With MACE-MPA-0 (machine-learned potential), we obtain for SrCaTiO4 (space group Cmcm) a formation energy per atom of -3.19 eV atom⁻¹.